{"formula": "gaseous Ga(NEt2)2", "case": "name: bis(diethylamido)gallium", "xc": "binary-encounter-Bethe (BEB) theory on G0W0 levels//ωB97X-D3(BJ)", "remark": "this method missed its lab check", "maximum of the total ionization cross section σ_ion(E) for electron collisions [Å²]": 32.7}
{"formula": "V_W in the near-interface region of amorphous HfO₂ on a WS₂ monolayer", "case": "in monolayer WS₂, 3.1 Å from interface 2, coordinated by 6 S", "xc": "HISS", "remark": "one site in one model; the carrier is trapped on other atoms nearby; the same calculation in HSE06 missed its lab check", "CTL (-1/-2) referenced to the VBM of single-layer WS₂ [eV]": 1.29, "CTL (-2/-3) referenced to the VBM of single-layer WS₂ [eV]": 1.91}
{"formula": "3C-SiC", "case": "point defect Na_C, charge state +2, 1 unpaired electron, off-center Na, free-carrier scattering neglected, defect concentration 1×10²⁰ cm⁻³", "xc": "r²SCAN + T-matrix and Boltzmann transport", "remark": "this method missed its lab check on dopants that give free carriers; the defect's scattering is probably a little low; leaves out scattering by the defect's spin or reorientation; rough, as an atom is too loosely held to be harmonic", "loss of lattice thermal conductivity (LTC) at 300 K [%]": 69, "additional thermal resistivity at 300 K [m K/kW]": 4.4}
{"formula": "zinc-blende GaAs", "sg": "F4̄3m, No. 216", "case": "point defect O_As, M_tot = 1 μ_B at q = 0, M_tot = 0 μ_B at q = -1", "xc": "HSE06 hybrid DFT", "remark": "one charge is never the lowest (negative U)", "generalized coordinate change ΔQ, charge states 0/-1 [amu^½ Å]": 10.60, "maximum displacement of any atom between the q = 0 and q = -1 geometries [Å]": 0.99}
{"formula": "reaction Al(iPr-amd)(C2H5)2* → Al(iPr-amd)(C2H5)* + C2H5* on Al-terminated Ni2Al3(10-11)", "case": "iPr-amd: N,N'-diisopropylacetamidinate", "xc": "harmonic transition-state theory on r²SCAN+rVV10//rev-vdW-DF2", "remark": "the same calculation in rev-vdW-DF2 missed its lab check on barriers", "log₁₀ of the forward rate constant k_f (s⁻¹) at 200 °C": 2.4, "log₁₀ of the forward rate constant k_f (s⁻¹) at 300 °C": 4.3, "log₁₀ of the forward rate constant k_f (s⁻¹) at 400 °C": 5.6, "log10 of the reverse rate constant in s⁻¹ at 300 °C, per site at unit coverages": -5.4, "log₁₀ of the surface reaction probability per collision from the gas phase at 300 °C": -1.9}
{"formula": "a-In–Ga–Zn–O with cation ratio In:Ga:Zn = 2:1:3", "case": "Ga atom (bonded to 4 O; to 5 O without the defect; 3.08 Å from the defect) at interstitial H (charge +1; as a hydroxyl; nearest metals Zn at 2.4 Å, Ga at 2.4 Å, In at 2.4 Å, Zn at 2.6 Å and In at 2.7 Å)", "xc": "r2SCAN meta-GGA", "remark": "not checked against measurements; a learned potential made the glass; includes a lasting rearrangement of the glass; without the cell's charged background, about 0.2 eV higher per unit of positive charge; with the core hole its sign may differ", "initial-state ΔBE(Ga 1s) vs. the Ga mean in the defect-free film [eV]": 0.23, "change in the atom's initial-state Ga 1s binding energy on introducing the defect [eV]": 0.15}
{"formula": "I adsorbed on the Si-terminated (112) surface of tetragonal WSi₂ with 6.4 preadsorbed Br atoms per nm²", "case": "slab area 1.24 × 10⁻¹⁴ cm² per cell", "xc": "r²SCAN+rVV10//rev-vdW-DF2", "remark": "the same calculation in rev-vdW-DF2 missed its lab check on clean surfaces; the surface itself rearranges; the layer rearranges into a higher form than its reference, and a lower one may exist; the layer has a lower arrangement that the search missed", "ΔE_ads (negative for stable adsorption) [eV]": -2.12, "adsorption energy difference from the bare surface (positive if weaker) [eV]": 0.72}
{"formula": "A-type La₂O₃", "case": "point defect Ca_La", "xc": "DD-RSH-CAM", "remark": "this charge state isn't settled", "closest calcium–oxygen distance, charge state +2 [Å]": 2.32, "Ca off-site displacement, q = +2 [Å]": 0.45}
{"formula": "Si₀.₅Ge₀.₅(100)-(2×1):H (one H per dimer atom)", "case": "etch step H(g) → H (on the site's neighbour Ge), with the surface's Ge-Ge parted (the first reaction of H• near the Ge-Ge back bond of (*Ge)(*Si)GeH2; once the site has reacted with 1 H2), near the site: one Ge that starts bonded to Si at 2.39, Ge at 2.43, Ge at 2.44 and Ge at 2.45 Å, 1.22 nm² cell", "xc": "r²SCAN+rVV10", "remark": "one random arrangement of the alloy", "ΔZPE_rxn (separated reactants → product) [eV]": 0.18}
{"formula": "gaseous SnMe3(NiPr2)", "case": "name: (diisopropylamido)trimethyltin", "xc": "binary-encounter-Bethe (BEB) theory on G0W0 levels//ωB97X-D3(BJ)", "remark": "not checked against measurements", "total ionization cross section at an incident electron energy of 8 eV [Å²]": 0.0857, "total ionization cross section at an incident electron energy of 10 eV [Å²]": 0.496, "total ionization cross section at an incident electron energy of 12 eV [Å²]": 1.64, "total ionization cross section at an incident electron energy of 15 eV [Å²]": 5.16, "total ionization cross section at an incident electron energy of 20 eV [Å²]": 13.3, "total ionization cross section at an incident electron energy of 30 eV [Å²]": 24.7}
{"formula": "tetragonal Ru₂Al₃", "sg": "I4/mmm, No. 139", "case": "free-standing (101) slab, 1.26 nm thick,, 21 atomic planes, both surfaces truncated at the Al plane 0.58 Å above the next Al plane, current in the [11̄1̄] direction at 300 K", "xc": "RPBE on rescaled r²SCAN geometries", "remark": "not checked against measurements", "G_ball/W [G₀/nm]": 5.22, "specific ballistic conductance G_b/A [×10¹⁵ S/m²]": 0.316, "ballistic conductance per area normalized to the bulk value": 0.982, "conductivity normalised by its bulk value at the same constant τ": 0.757}
{"formula": "wurtzite AlN", "sg": "P63mc", "case": "Be on Al's site next to Zr on Al's site, charge +1, spin 1/2, about C1 symmetry, nucleus: Al with 4 N at 1.87 to 1.90 Å, 1.89 Å from the atom with the most spin, the lower in isotropic coupling's size of 2 such", "xc": "r²SCAN on HSE06 geometries", "remark": "the isotropic part lacks core polarization", "a_iso(²⁷Al) [MHz]": -27.2, "b(²⁷Al) = (A_∥ − A_iso)/2 [MHz]": 0.78}